Computed values

hexagonal NbN (niobium nitride) [P-6m2, #187], interstitial Pd atom | r2SCAN (remark: not checked against measurements) | heat of solution of Pd from bulk palladium 11.18 eV
ligand-exchange pathway from RuOF4 + GeH4 to RuH(O)F3 + GeH3F in the gas phase | PW6B95-D3(BJ)//ωB97X-D3(BJ) (remark: not checked against measurements; a species has a lower, rearranged form) | ΔH of reaction at 298 K -89.5 kJ/mol
Ir(100) with adsorbed CHCCHCC | RPBE//rev-vdW-DF2 (remark: the same calculation in rev-vdW-DF2 missed its lab check) | E_form using CH4 gas and H2 gas as references 6.76 eV
an extra Co atom in amorphous TiSi2O6, charge +2, mean over cells | r2SCAN (remark: a learned potential made the glass) | Bader charge of Co at the migration saddle point 1.36 e | net spin moment at the migration saddle point 3 Bohr magnetons | Co nearest-neighbor distance at the top of the migration barrier 1.81 Å | saddle-point strain energy of the amorphous network during migration 3.20 eV
low-cristobalite SiO2(101) (single-silanol coverage: 4.9 nm⁻²), band of the O-H stretch of OH bonded to Hf (one mode per cell) at the reacting site after the step Hf-O-H* + GaMe3 → Hf-O-GaMe2* + CH4 (earlier: HfCl4 binds at O-H and loses Cl as HCl, then H2O replaces the grafted group's Cl with OH, releasing HCl (three times)), 1.6 nm² cell | rev-vdW-DF2 (remark: the product may have lower forms) | average length of the stretching bonds 0.969 Å
Ti5Si3 [P63/mcm], Cl migration by the interstitial mechanism, in the slowest direction, within the (001) plane | r2SCAN+rVV10 + harmonic transition-state theory on rescaled r2SCAN geometries and vibrations (remark: not checked against measurements; one saddle of the network is mostly a move of host atoms, with an assumed prefactor) | base-10 logarithm of the diffusivity D (m²/s) at 100 °C -95.7 | base-10 logarithm of the diffusivity D (m²/s) at 400 °C -55.3 | base-10 logarithm of the diffusivity D (m²/s) at 800 °C -36.5 | diffusion activation energy Q (from the slope of the Arrhenius plot at 400 °C) 6.72 eV | log10 of the diffusion pre-exponential factor D0 (m²/s) at 400 °C -5.0
amorphous Ga-Zn-O with Ga:Zn = 5:1, O atom (bonded to 1 Ga and 2 Zn; 3.35 Å from the defect) at interstitial H (charge +1; as a hydroxyl; nearest metals Ga at 2.3 Å, Ga at 2.5 Å, Zn at 2.6 Å, Ga at 2.6 Å and Zn at 3.1 Å) | LAK on r2SCAN geometries (remark: such values missed their lab check; a learned potential made the glass) | C_Q(¹⁷O) 3.15 MHz
H-free amorphous silicon oxycarbide with 9 at.% C (Si42C10O64 model), reaction Si-O + HBr → Si-Br + H-O of one molecule with one Si-O bond, at one 1.67 Å bond picked as typical, with the attacked Si bonded to 3 O and 1 C, and the leaving O to 2 Si at an angle of 131° to the bond, at the transition state | r2SCAN+rVV10 (remark: the glass is a bond-switching model) | partial charge of the attacked silicon from Bader analysis 2.94 e | Bader charge on the leaving O atom -1.53 e | Bader charge q of the Br from the incoming molecule -0.59 e | transferred-H Bader charge 0.65 e
Hf on Si's site near the interface of monoclinic HfO2(001) on amorphous SiO2, 1.6 Å into the amorphous SiO2 from interface 2, at a site bonded to 4 O | r2SCAN (remark: one site in one model; includes a wider rearrangement of the stack; its depth differs with its charge; the same calculation in HSE06 missed its lab check) | spacing of the (q/q−1) and (q+1/q) charge transition levels, U_eff = ε(q/q−1) − ε(q+1/q), at q = 0 5.81 eV
hydroxylated α-phase Al2O3 (1-102) bearing 4.1/nm² terminal OH and 4.1/nm² bridging OH, ordered monolayer of the aminosilane C22H49NSi (O-H* + R-SiMe2(NMe2) → O-SiMe2R* + HNMe2, R = octadecyl), 2.74 molecules per nm², 2 per cell | rev-vdW-DF2 | tail gauche bond count 0 per cell | average number of bonds to the surface 1 per molecule | mean bond length between adsorbate Si and surface O 1.65 Å
monoclinic P21/c HfO2 co-doped with Mg (6.25%) and Nb (12.5%) on the cation sublattice, stress-free, one quasi-random Hf26Nb4Mg2O64 cell | PBEsol | tr(ε^S)/3 (static, relative) 19.7 | lowest principal low-frequency permittivity at constant strain, electronic plus ionic 16.1 | intermediate principal static dielectric constant at constant strain 20.4 | largest principal static dielectric constant at fixed strain 22.6
single Sn interstitial in silicon-rich amorphous SiN:H with 13% H content, mean over cells' lowest sites | HSE06 on r2SCAN geometries (remark: not checked against measurements; the glass is a bond-switching model; a charge between them is left out, as it didn't stay on the guest; inside a band) | (+2/+4) defect level above the top of the valence band -0.31 eV
P42/nmc tetragonal ZrO2 containing 6.25% magnesium and 12.5% niobium on the metal sites, stress-free, one quasi-random Zr26Nb4Mg2O64 cell | r2SCAN+rVV10 (remark: this method missed its lab check) | tr(ε^S)/3 (static, relative) 54.6 | lowest principal low-frequency permittivity at constant strain, electronic plus ionic 18.7 | intermediate principal static dielectric constant at constant strain 65.5 | largest principal static dielectric constant at fixed strain 79.5
β-Si3N4(0001) at surface densities of 6.0 F nm⁻² and 6.0 NH nm⁻², etch step (*N)SiF3 + HF(g) → *NH + SiF4(g) (HF breaking the last Si-N back bond; once the site has reacted with 2 HF), 1.50 nm² cell | rev-vdW-DF2//r2SCAN+rVV10 (remark: r2SCAN+rVV10 missed its lab check on barriers) | activation barrier relative to the adsorbed reactants 1.07 eV | transition-state energy minus the sum of the isolated reactant energies 0.77 eV | Ea,rev (from adsorbed products) 1.76 eV
MoF6(g) + 2 SiCl4(g) + 7 H2(g) → MoSi2(s) + 8 HCl(g) + 6 HF(g) | rev-vdW-DF2 (remark: this method missed its lab check, putting depositions too far uphill) | reaction energy from total electronic energies 5.94 eV | free energy change of the reaction at 200 °C, 1 bar of each gas 3.20 eV | free energy change of the reaction at 300 °C, 1 bar of each gas 2.55 eV | free energy change of the reaction at 400 °C, 1 bar of each gas 1.91 eV
clean monoclinic HfO2(001) slab, F atom (bonded to 2 Hf of the surface; F-surface Hf 2.08 to 2.16 Å) of reacted hexafluorobutadiene (split into C4F4 (on Hf and O) and 2 × F (on Hf)), coverage 0.95 per nm² | HSE06 ΔSCF on r2SCAN+rVV10 geometries (remark: its lab check passed, but had no case like this; the surface is metastable, as it has a lower form; other products may be lower) | EB(F 1s) (adsorbate-free surface E_vac = 0, calibrated to one experimental line) 690.18 eV